Simulation summary

trigonal Ru₃₄AlO₂ in P-3m1 by r²SCAN → B_0 331 GPa
Cr3NiSi4 in R3 by r²SCAN → total magnetic moment per atom 0.00 Bohr magnetons per atom